First-principles data

## T′-CuNd₂O₄, (101) surface, top layer CuO, then O, from the bulk band edges
r2SCAN meta-GGA results
remark: 4f levels left out
ionization energy: 5.78 eV